Computed values

- ordered In0.5Ga0.5Sb [R3m], Pb_In defect (site 2 of 2), substituted fraction x = 1/8: r²SCAN unit-cell parameter a 4.500 Å, lattice parameter c 44.41 Å, average distance from the dopant site to its 4 nearest neighbors 2.926 Å, ΔV_atom/V_atom 1.323 %
- Ru3CuAl6 (010) [Amm2], t_film = 8.7 Å: GGA-PBEsol surface formation energy 1.76 J/m²
- BaZnO2 (100) [Pnma], t_film = 14.9 Å: LDA calculated VBM–CBM gap 1.38 eV
- In2GaN3 (11-20) [P-3m1], t_film = 9.6 Å: PBEsol+D3(BJ) (remark: doubtful: it includes the strain energy of another functional's geometry) surface formation energy 2.45 J/m²
- AgPd5InSb [I4mm]: r2SCAN+SOC (remark: doubtful: it includes the strain energy of another functional's geometry) excess enthalpy over a mechanical mixture of I4/mmm Ag6InSb and I4/mmm Pd6InSb -50.78 meV/atom
- Ta2Nb2Se3S3 [Pm]: PET-OMat-S (machine-learned potential) enthalpy of formation -0.90 eV per atom
- Ca4Se3 (10-11) [R-3m], t_film = 7.1 Å: GGA-PBEsol (remark: doubtful) DOS near E_F (about ±0.2 eV) 0.504 states/eV per atom
- Ti2Ir2CoCuAl2 [P-4m2], neutral V_Co defect, periodic cell with 32 atoms: r²SCAN mean radial displacement of the defect's first coordination shell (positive outward) -0.056 Å, maximum host-atom displacement 0.087 Å
- Ca3Mg4 (101) [I4/mmm], t_film = 11.1 Å: vdW-DF-cx (remark: doubtful) DOS near E_F (about ±0.2 eV) 0.741 states/eV per atom
- Nb3W3PtAl [R3]: LDA DOS near E_F (about ±0.4 eV) 1.029 states/eV per atom
- InAl2P2As [Imm2]: GGA-PBEsol atomic volume 22.8 Å³/atom
- Ti5Ru3 (110) [P4/mmm], t_film = 4.3 Å: SOGGA DOS near E_F (about ±0.2 eV) 1.307 states/eV per atom
- Al3BAs3P [Cm]: PET-MAD-S 1.6 (machine-learned potential) enthalpy of formation -0.40 eV per atom
- YPd3Au4 (100) [I4/mmm], t_film = 6.1 Å: r²SCAN surface formation energy 1.23 J/m²
- BiSb3O2S4 [Cm]: vdW-DF3-opt1 (remark: doubtful: it includes the strain energy of another functional's geometry) excess enthalpy over a mechanical mixture of C2/m Bi2OS2 and C2/m Sb2OS2 15.02 meV/atom
- LaGaOSe2 [Pca21], Ge_Ga defect, substituted fraction x = 1/8: r²SCAN unit-cell parameter a 5.980 Å, b 12.40 Å, lattice parameter c 5.961 Å, average distance from the dopant site to its 4 nearest neighbors 2.517 Å, ΔV_atom/V_atom 0.220 %